Simulation summary

SbSi₂Te₃Y₆ in #2, V_Y× defect (next to 3 Si and 3 Te), 36-atom simulation cell, with respect to the elemental phases; DFT-LDA (remark: doubtful: it includes the strain energy of another functional's geometry); ΔE_f 4.67 eV
As₄MoNb in #10; rSCAN (remark: doubtful: it includes the strain energy of another functional's geometry); formation energy per atom -0.44 eV per atom